DFT results

[PBEsol on HSE06 geometries] 4H-SiC (P63mc, #186), nickel-for-silicon substitution (NiSi), 4H polytype, charge 0, spin 1, on the hexagonal site of Si, about Cs symmetry, nucleus: Si with 4 C at 1.87 to 1.89 Å, 3.11 Å from the atom with the most spin, mean of 2 alike: net spin on the atom (in its Voronoi cell) = 0.018 electrons
[rev-vdW-DF2] the reaction P2* → 2 P* on Al/Rh-terminated RhAl(110) (remark: not checked against measurements; an adsorbate's atoms are at most weakly bonded to each other): reaction energy (each species adsorbed separately) = 0.32 eV